Computed values

DFT-r2SCAN run on tetragonal TiRh2Ni (P4/mmm), Ni-site Cu, 1 out of 8 finished: substitution energy = 0.2 eV
HSE12s run on kesterite-type Cu2ZnGeTe4, Te-site S, 1 out of 16 (remark: doubtful) finished: computed maximum bandgap in the neighbourhood of the Fermi energy = 0.653 eV
r2SCAN+SOC run on cubic WSTe(001) slab (F-43m), t_film = 10.2 Å finished: average DOS within approximately ±0.2 eV of the Fermi level = 0.513 states/eV per atom
DFT-PBEsol run on orthorhombic Pt2Co3Rh5Ni6 (Fmm2) finished: average DOS within approximately ±0.4 eV of the Fermi level = 1.482 states/eV per atom, electron spin polarization in an energy window around EF = -20.25 %, maximum local spin moment = 1.906 Bohr magnetons, energy relative to the composition-weighted average of PtCo4Ni3 and PtRh4Ni3 in their Pmm2 forms = 15.72 meV atom⁻¹
DFT-r2SCAN run on triclinic Cr2Ni13 (P-1), neutral missing Ni atom (site 5 of 7), 30-atom simulation cell, Ni-rich chemical potentials (remark: doubtful: the cells may be in different spin or electronic states, so their differences needn't come from the stated change) finished: defect formation energy = 0.1 eV
DFT-r2SCAN run on monoclinic MgCdZn2Te4 (Pm), Te-site As (next to 1 Cd, 2 Mg and 1 Zn), 25% As-doped finished: lattice parameter a = 7.355 angstrom, unit-cell edge length b = 4.298 angstrom, lattice parameter c = 7.484 angstrom, ⟨d⟩ from the doped site to its 4 NNs = 2.547 angstrom, ΔV_atom/V_atom = -6.128 %
DFT-r2SCAN run on Cr3MnO8 (Cm) finished: Cr–neighbour distance averaged over the 5 closest atoms = 1.873 angstrom
r2SCAN+rVV10 run on trigonal SnGe2Si5 (P3m1), Si-site P (site 4 of 10), 1 out of 30 finished: substitution energy = 0.4 eV
HSE12s run on V6Mo5In (Immm) finished: average DOS within approximately ±0.4 eV of the Fermi level = 0.634 states/eV per atom
PET-OMat-S (machine-learned potential) run on tetragonal GeSiC(100) slab (I-4m2), t_film = 6.6 Å finished: γ_surf = 1.3 J/m^2
DFT-PBEsol run on CaPdZnGa (R3m) finished: minimum optical phonon frequency ω_min at the Γ point (imaginary modes negative) = 75.69 cm^-1
DFT-PBEsol run on tetragonal Cr4ZnGaS8 (I-4m2), neutral missing Cr atom, supercell of 28 atoms finished: average DOS within approximately ±0.4 eV of the Fermi level = 0.191 states/eV per atom, electron spin polarization in an energy window around EF = 68.86 %, total magnetization of the cell = 19.64 Bohr magnetons, maximum local spin moment = 2.716 Bohr magnetons